{"compound": "gaseous GaF(OH)2", "system": "name: fluorodihydroxogallium", "method": "ωB97X-D3(BJ)", "Ga-F distance [Å]": 1.757, "Ga-O distance (center to ligand) [Å]": 1.764, "F-Ga-O angle [degrees]": 119, "O-Ga-O angle [degrees]": 123}
{"compound": "product complex of the vapor-phase ligand redistribution GaF3 + SiH2Cl2 → GaHF2 + SiHCl2F", "system": "multiplicity: singlet", "method": "ωB97X-D3(BJ)", "Ga-F distance (bond that the reaction breaks) [Å]": 2.19, "Ga-F Mayer bond order (bond that the reaction breaks)": 0.19, "Si-H distance (bond that the reaction breaks) [Å]": 4.41, "Si-H Mayer bond order (bond that the reaction breaks)": 0.00, "Ga-H distance (bond that the reaction forms) [Å]": 1.54, "Ga-H Mayer bond order (bond that the reaction forms)": 0.97}